First-principles data

With optB86b-vdW on r2SCAN geometries, we obtain for Fe migration by the vacancy mechanism in TiAlN2 (space group I41/amd) (an ordered alloy, on N's site, paired with a vacancy of N) (remark: not checked against measurements) an impurity–vacancy binding energy (positive if attractive) of 1.00 eV.
With r2SCAN meta-GGA, we obtain for a Zn atom (bonded to 4 O; 3.07 Å from the defect) at an O vacancy (charge +2; the missing O was bonded to 3 In and 1 Zn; nearest metals In at 2.0 Å, Zn at 2.2 Å, In at 2.2 Å, In at 2.9 Å and Zn at 3.1 Å) in amorphous In-Ga-Zn oxide (In:Ga:Zn = 10:1:1) (remark: such values missed their lab check; a learned potential made the glass; includes a lasting rearrangement of the glass) a C_Q(⁶⁷Zn) of 17.1 MHz and an EFG asymmetry parameter η of 0.44.
With rev-vdW-DF2, we obtain for the band of the Si-O stretch of O bonded to Hf and Si (mixed with the Hf-O stretch of O bonded to Hf and Si; one mode per cell) at the reacting site after the step O-HfCl3* + H2Se → O-HfCl2(SeH)* + HCl (earlier: HfCl4 binds at O-H and loses Cl as HCl) on α-cristobalite SiO2(101) with a single-silanol density of 4.9 nm⁻² (simulation cell of 1.6 nm²) (remark: the product may have lower forms) a mean length of the bonds involved in the stretch of 1.629 Å.
Calculations on the aqueous cleavage of the Si-O bond of Si(NH2)(OH)2-OSiH3 (a cluster model of silicon oxynitride) by HF with H3PO4 (3 further explicit waters, etchant at 1 mol/L, its parts already together, associative path) with PBE0-D3(BJ)/SMD//B3LYP-D4 (remark: this method missed its lab check; the change with temperature is unreliable; probably overstates the barrier, as another protonated group would leave first) yield a log10 of the pseudo-first-order Eyring rate constant per bond in s⁻¹ at 80 °C and 1 mol/L preassociated etchant of 4.9 and a log10 of the pseudo-first-order Eyring rate constant per bond in s⁻¹ at 160 °C and 1 mol/L preassociated etchant of 6.5.
With r2SCAN+rVV10, we obtain for a single Zn adatom at a B step (with a triangular microfacet) of Ru(0001) (remark: the program warned about an electronic state; the slab's magnetism may be an artefact) an E_step − E_terrace (adatom at the lower step edge) of -0.546 eV.
With HSE06 hybrid DFT, we obtain for an O atom (bonded to 1 H at 0.96 Å, 1 Al at 1.91 Å and 1 In at 2.11 Å; bonded to the added H; 0.6 Å into the amorphous In3GaZn2O8 from the interface) at an In vacancy with added 2 H (charge -1; 2.0 Å into the amorphous In3GaZn2O8 from the interface) in a stack of non-crystalline Al2O3 layer over a non-crystalline In3GaZn2O8 underlayer (remark: one small model of the interface) a ground-state IAO charge of O of -0.80 e.
With PBEsol ΔSCF on r2SCAN+rVV10 geometries, we obtain for a Zr atom (bonded to 4 N, and to 2 Ir of the surface) of intact adsorbed Zr(NEtMe)4 on bare Ir(111) (coverage 0.63 per nm²) (remark: not checked against measurements; less sure for a transition metal in a compound) a core-level Zr 3d5/2 binding-energy shift (relative to Zr bonded to 4 N in gaseous Zr(NEtMe)4, after adding the adsorbate-free surface's work function) of 0.68 eV.
With ωB97X-D3(BJ), we obtain for the reactant complex of the gas-phase abstraction Ta(N(CH3)2)5 + CH3 → Ta(CH3NCH2)(N(CH3)2)4 + CH4 (2S+1 = 2) a C-H internuclear distance for the bond broken in going from reactants to products of 1.10 Å, a C–H Mayer BO (bond cleaved in the reaction) of 0.95, a r_C–H (bond formed during the reaction) of 2.78 Å and a Mayer bond index of the C-H bond that the reaction creates of 0.00.